{"compound": "Pca2₁ HfO₂ with 12.5% Y on cation sites, compensated by vacancies on 3.12% of O sites", "system": "(111) layer biaxially strained by +2%, one Hf₂₈Y₄O₆₂ quasirandom cell, no configurational averaging", "method": "r²SCAN+rVV10", "effective coordination number of Y": 6.7, "mean bond length of Y [Å]": 2.296, "effective coordination number of Hf": 6.4, "mean bond length of Hf [Å]": 2.132, "effective coordination number of O": 3.3, "mean bond length of O [Å]": 2.146}
{"compound": "methyl-functionalized amorphous SiO₂ (model of SiOCH) with 2.8 Si-CH₃/nm² and 1.4 OH/nm²", "system": "reaction [C4H7O2]* + Ru(tmm)(CO)3 → [C4H7O2]Ru(tmm)(CO)2* + CO (Ru(tmm)(CO)3 = tricarbonyl(trimethylenemethane)ruthenium) at a full inhibitor layer of butanoic acid (bound by nPrCOOH + OH* → C4H7O2* + H2O; 0.7 per nm²), 1.45 nm² of surface per supercell", "method": "ωB97M-V//r²SCAN+rVV10", "remark": "not checked against measurements; an unconfirmed saddle; one patch of a glass that a learned potential made; the slab may have a lower form", "transition-state energy (relative to the separated reactants) [eV]": 1.30, "activation barrier (from the adsorbed state) [eV]": 1.90}
{"compound": "cyclo[CCCH₂CHCHCHCH₂CH]* + O* → cyclo[CCCH₂CHCHCCH₂CH]* + OH* on Rh(111)", "method": "optB88-vdW//rev-vdW-DF2", "remark": "the same calculation in rev-vdW-DF2 missed its lab check", "activation barrier from the separately adsorbed reactants [eV]": 1.52}
{"compound": "4H-silicon carbide", "system": "defect pair of interstitial H and Si on the C site, 4H polytype, charge -1, Cs symmetry, local vibrational mode: the highest of 3, mainly a stretch of Si-H", "method": "r²SCAN", "harmonic wavenumber [cm-1]": 1930, "harmonic wavenumber (D in place of the defect's H) [cm-1]": 1382}
{"compound": "F/Si(110) at a coverage of one F on every top-layer Si atom", "system": "etch step (*Si)(*SiF)SiF2 + HF(g) → (*SiF)SiF3 + *SiH (HF breaking the Si-Si back bond; once the site has reacted with 1 F2), simulation box with 1.25 nm² in-plane area", "method": "rev-vdW-DF2//r²SCAN+rVV10", "remark": "not checked against measurements", "adsorption energy before reaction (negative if bound) [eV]": -0.26, "reaction energy (from the separated reactants to the product) [eV]": -1.87}
{"compound": "reaction TiCpCl* → Ti(Cp)* + Cl* on Si-terminated C54-TiSi2(111)", "method": "harmonic transition-state theory on RPBE//rev-vdW-DF2", "log10 of the forward rate constant in s⁻¹ (200 °C)": 10.6, "log10 of the forward rate constant in s⁻¹ (300 °C)": 11.0, "log10 of the forward rate constant in s⁻¹ (400 °C)": 11.2, "log10 of the backward rate constant in s⁻¹ (300 °C, per site at unit coverages)": 7.8}
{"compound": "gas-phase reaction GaCl2(OiPr) → GaCl(OiPr) + Cl", "method": "a collision-limit estimate on r²SCAN-D4//PBE0-D3(BJ)", "remark": "not checked against measurements", "log10 of an upper bound on the high-pressure rate constant in s⁻¹ (200 °C)": -27.7, "log10 of an upper bound on the high-pressure rate constant in s⁻¹ (300 °C)": -19.9, "log10 of an upper bound on the high-pressure rate constant in s⁻¹ (400 °C)": -14.5}
{"compound": "monoclinic hafnium oxide", "space_group": "P2₁/c", "system": "substitutional Fe on the Hf site, charge -2, spin 2, about C1 symmetry, nucleus: O with 2 Hf at 1.99 to 2.01 Å and 1 Fe at 2.15 Å, 2.15 Å from the atom with the most spin", "method": "r²SCAN on HSE06 geometries", "quadrupole coupling eQVzz/h of ¹⁷O [MHz]": -0.37, "net spin on the atom (in its Voronoi cell) [electrons]": 0.061}